DFT results

the reaction RuF5* → RuF4* + F* on Ru(0001) precovered with 11.8 Si per nm², 1.02 nm² cell by r2SCAN+rVV10//rev-vdW-DF2 (remark: the same calculation in rev-vdW-DF2 missed its lab check on clean surfaces' barriers; the layer has a lower arrangement that the search missed; an earlier saddle may be higher; a reactant or product has no intact minimum; further bonds break past the saddle; it binds differently on the clean surface) -> difference in gas-referenced transition-state energy between the covered and clean surfaces (covered − clean) -0.95 eV